Calculated properties

When a neutral Ca vacancy in CaLa2Pd2 in P4/mbm (30-atom cell) is calculated with TM, the near-Fermi-level density of states (DOS, window half-width ≈ 0.4 eV) is 0.859 states/eV per atom. We ran OFR2 on Y2RuCoSi2 in P-4m2 and found that its near-Fermi-level density of states (DOS, window half-width ≈ 0.4 eV) is 0.576 states/eV per atom. We ran rVV10 on B3 Fe1 Ru2 in R32 and found that its near-Fermi-level density of states (DOS, window half-width ≈ 0.4 eV) is 0.415 states/eV per atom and its RuB–FeB mixing energy (P-6m2 endmembers as reference) is 38.73 meV/atom. When a neutral Ge vacancy (site 2 of 12) in Ge6C in R3m (42-atom cell) is calculated with optB88-vdW, the near-Fermi-level density of states (DOS, window half-width ≈ 0.4 eV) is 0.191 states/eV per atom. When Ba2MgAl3Ge4 in P-4m2 is calculated with BLYP, the near-Fermi-level density of states (DOS, window half-width ≈ 0.4 eV) is 0.284 states/eV per atom. When Au2 In1 Pd1 in I-4m2 is calculated with HSE06, the near-Fermi-level density of states (DOS, window half-width ≈ 0.4 eV) is 0.276 states/eV per atom. When the neutral zinc vacancy (V_Zn) in P1 Pd8 Zn2 in P4/mmm (44-atom cell) is calculated with r2SCAN+D3(BJ)-ATM, the near-Fermi-level density of states (DOS, window half-width ≈ 0.4 eV) is 0.670 states/eV per atom. We ran HSE06 on bismuth replacing tin (Bi_Sn) (site 2 of 3) in Cu3 La2 Pd1 Sn4 in C222 (1 in 12) and found that its near-Fermi-level density of states (DOS, window half-width ≈ 0.4 eV) is 0.345 states/eV per atom. We ran AM05 on V substituting for Ta (12-fold site) in Ta3B4 in Immm (1 in 15) and found that its near-Fermi-level density of states (DOS, window half-width ≈ 0.4 eV) is 0.293 states/eV per atom. When the neutral palladium vacancy (V_Pd) (site 4 of 5) in Au3 Pd12 Sb1 in P4/mmm (32-atom cell) is calculated with GAM, the near-Fermi-level density of states (DOS, window half-width ≈ 0.4 eV) is 1.039 states/eV per atom. When a neutral Ti vacancy in YTi2Rh2 in I4/mmm (25-atom cell) is calculated with r2SCAN, the near-Fermi-level density of states (DOS, window half-width ≈ 0.4 eV) is 0.888 states/eV per atom. We ran PBEsol on the neutral gallium vacancy (V_Ga) (site 4 of 5) in Ga7 Mg1 Sr2 in P-4m2 (30-atom cell) (remark: doubtful: it relaxed to a cell whose proportions differ from the given one's by over 8%) and found that its near-Fermi-level density of states (DOS, window half-width ≈ 0.4 eV) is 0.330 states/eV per atom. We ran HISS on neutral hydrogen at an interstitial site (H_i) in K2 Nb1 O6 Ru1 in Fm-3m (40-atom cell) and found that its near-Fermi-level density of states (DOS, window half-width ≈ 0.4 eV) is 0.188 states/eV per atom. When a neutral aluminum-on-lanthanum antisite defect (Al_La) in Al1 La3 O1 in Pm-3m (40-atom cell) is calculated with BEEF-vdW, the near-Fermi-level density of states (DOS, window half-width ≈ 0.4 eV) is 0.822 states/eV per atom. When Al1 Ga5 Sn1 in P4/mmm is calculated with vdW-DF-cx, the near-Fermi-level density of states (DOS, window half-width ≈ 0.4 eV) is 0.394 states/eV per atom. When Cu7 O12 Y1 in Im-3 is calculated with r2SCAN, the near-Fermi-level density of states (DOS, window half-width ≈ 0.4 eV) is 0.355 states/eV per atom. When Cr1 Hf7 N4 Zn4 in Cm is calculated with PBEsol, the near-Fermi-level density of states (DOS, window half-width ≈ 0.4 eV) is 0.444 states/eV per atom, the spin polarization ratio near the Fermi energy is 1.70 %, the highest spin magnetic moment among all atomic sites is 1.166 μB and the Cr2ZnN–Hf2ZnN mixing energy (P63/mmc endmembers as reference) is 20.59 meV/atom. We ran r2SCAN+SOC on hafnium replacing niobium (Hf_Nb) in Cr1 N1 Nb1 in P4/nmm (1 in 8) and found that its near-Fermi-level density of states (DOS, window half-width ≈ 0.4 eV) is 0.348 states/eV per atom. When NaCd4As3 in R-3m is calculated with r2SCAN+SOC, the near-Fermi-level density of states (DOS, window half-width ≈ 0.4 eV) is 0.051 states/eV per atom. We ran WC on B3 Ba4 N6 Sr1 in Im-3m and found that its near-Fermi-level density of states (DOS, window half-width ≈ 0.4 eV) is 0.466 states/eV per atom. We ran PBEsol on the neutral rhodium vacancy (Vac_Rh) in Rh1 Sb1 V1 in F-43m (24-atom cell) and found that its near-Fermi-level density of states (DOS, window half-width ≈ 0.4 eV) is 0.797 states/eV per atom, its spin polarization ratio near the Fermi energy is 69.42 %, its total spin magnetic moment of the cell is 8.996 μB and its highest spin magnetic moment among all atomic sites is 1.885 μB. We ran HSE06 on the neutral titanium vacancy (V_Ti) (next to 4 Mo and 10 Ti) in Mo1 Ti4 in P-1 (30-atom cell) and found that its near-Fermi-level density of states (DOS, window half-width ≈ 0.4 eV) is 0.911 states/eV per atom. When Al4 Ga1 Ir5 in P4/mmm is calculated with HSE12s, the near-Fermi-level density of states (DOS, window half-width ≈ 0.4 eV) is 0.260 states/eV per atom. When Mo substituting for W in TiW2NbSe8 in P-6m2 (1 in 8) is calculated with OFR2 (remark: doubtful: the cells may differ in a second way, such as a distortion that only some of them made, so their differences needn't come from the stated change), the near-Fermi-level density of states (DOS, window half-width ≈ 0.4 eV) is 0.339 states/eV per atom. When the neutral lanthanum vacancy (V_La) in La1 Ni1 O3 in Imma (40-atom cell) is calculated with HSE06, the near-Fermi-level density of states (DOS, window half-width ≈ 0.4 eV) is 0.096 states/eV per atom, the spin polarization ratio near the Fermi energy is 99.94 %, the total spin magnetic moment of the cell is 5 μB and the highest spin magnetic moment among all atomic sites is 1.113 μB. We ran LDA on YPt2Cu in P4/mmm and found that its near-Fermi-level density of states (DOS, window half-width ≈ 0.4 eV) is 0.169 states/eV per atom. We ran MS1 on a neutral Lu interstitial in Lu4Rh7Ge6 in Im-3m (34-atom cell) and found that its near-Fermi-level density of states (DOS, window half-width ≈ 0.4 eV) is 0.342 states/eV per atom. When Pt2 Rh1 Zn4 in I4/mmm is calculated with r2SCAN+D3(BJ), the near-Fermi-level density of states (DOS, window half-width ≈ 0.4 eV) is 0.267 states/eV per atom. We ran HSE06 on a neutral iridium-on-gallium antisite defect (Ir_Ga) in Fe1 Ga1 Ir1 in P-62m (27-atom cell) and found that its near-Fermi-level density of states (DOS, window half-width ≈ 0.4 eV) is 0.255 states/eV per atom, its spin polarization ratio near the Fermi energy is 8.44 %, its total spin magnetic moment of the cell is 32.1 μB and its highest spin magnetic moment among all atomic sites is 3.547 μB. When Co8 Ir3 Rh5 in P3m1 is calculated with PBEsol, the near-Fermi-level density of states (DOS, window half-width ≈ 0.4 eV) is 1.184 states/eV per atom, the spin polarization ratio near the Fermi energy is -21.07 %, the Hill-averaged shear modulus GH is 142.9 GPa, the E_Hill is 364.9 GPa, the C11 is 504.2 GPa and the C12 is 187.0 GPa. When a neutral ruthenium-on-copper antisite defect (Ru_Cu) in Ba3 Cu2 O9 Ru1 in P-3m1 (30-atom cell) is calculated with PBEsol (remark: doubtful), the near-Fermi-level density of states (DOS, window half-width ≈ 0.4 eV) is 0.511 states/eV per atom, the spin polarization ratio near the Fermi energy is 16.35 %, the total spin magnetic moment of the cell is 1.335 μB and the highest spin magnetic moment among all atomic sites is 0.875 μB. We ran r2SCAN+rVV10 on nickel replacing tantalum (Ni_Ta) in α-Ta2C in P-3m1 (1 in 18) and found that its near-Fermi-level density of states (DOS, window half-width ≈ 0.4 eV) is 0.316 states/eV per atom.